First-principles data

When the reaction O-Cu(acac)* + H2 → O-CuH* + Hacac (co-reactant's ligand exchange; following O-H* + Cu(acac)2 → O-Cu(acac)* + Hacac; the grafted Cu is bonded to one O of the surface) on α-cristobalite SiO₂(101) surface with a single-silanol density of 4.9 nm⁻² (surface cell area 1.63 nm²) is calculated with r2SCAN+rVV10, the length of the new Cu-H bond in the product is 1.50 Å.